As measured, unstrained ZnS (cubic, F-43m) has an electron mass of 0.34 m_e. We ran GGA-PBEsol on zinc-blende ZnS (+2.4% equibiaxial strain in (001)) and found that its me* is 0.16 m0.